At the r2SCAN meta-GGA level, Ba2NiRuTe6 (space group No. 2) shows a density of 6.21 g/cm³, an energy above competing phases of 204 meV/atom and a cohesive energy of 3.70 eV/atom.
According to r2SCAN meta-GGA, Ga2GeN4Sr (space group No. 7) has a calculated band gap of 2.1 eV.
At the r2SCAN+rVV10 level, a (511)-oriented surface of tin(IV) selenide (SnSe2) (space group No. 205) (remark: perhaps lowered by a distortion) shows a surface energy of 0.3 J/m2.
At the r2SCAN meta-GGA level, NaNbTe2 (space group No. 166) shows a largest atomic moment of 1.26 μB, a magnetisation of 0.00 T and a size of the spin polarisation at Fermi level of 0.00 %.
According to HSE06 hybrid DFT, AlFMoO4 (space group No. 15) has a net moment of 0.0 μB/atom.
According to r2SCAN meta-GGA, Mn3O2S (space group No. 12) has a density of 4.25 g/cm³ and a cohesive energy of 4.63 eV/atom.
According to r2SCAN+U+rVV10, SnV2O5 (space group P21/c) has a density of 5.81 g/cm³ and an energy above competing phases of 33 meV/atom.
According to r2SCAN+rVV10, a (10-3)-oriented surface of As14CrCs8O4 (space group No. 5) (non-spin-polarized) has a surface energy of 0.2 J/m2.
At the r2SCAN meta-GGA level, BeNiSi (space group No. 62) shows a volume of 10 Å³/atom.
At the r2SCAN meta-GGA level, Hf3In2Ga (space group P-1) shows a volume of 21 Å³/atom.
According to r2SCAN meta-GGA, BGeLiO3 (space group No. 9) has an energy of formation of -2.1 eV/atom.
According to r2SCAN+rVV10, FeN6P3 (space group No. 33) has a density of 3.43 g/cm³, an energy above competing phases of -23 meV/atom and a cohesive energy of 4.87 eV/atom.
According to r2SCAN meta-GGA, AlSi3 (space group No. 194) has an energy of formation of 0.2 eV/atom.
At the DFT (PBEsol) level, Bi15Ca38Mn7N15 (space group No. 123) shows a net moment of 0.0 μB/atom.
According to r2SCAN+U+rVV10, BiCrGeO5 (space group No. 42) has a density of 6.35 g/cm³ and an energy above competing phases of 329 meV/atom.
At the HSE06 hybrid DFT level, CoLiMgMn2O8Zn (space group No. 78) shows a volume of 10 Å³/atom.